Calculated properties

Cd4Si3GeP4As4 (P1, #1) was studied in PBE0, where its calculated Eg equals 2.45 eV. Within DFT-PBEsol, a (100) film of RbCaSb (about 11 Å thick, with Sr for the outermost Ca) is found to have an E_vac − E_CBM of 2.05 eV.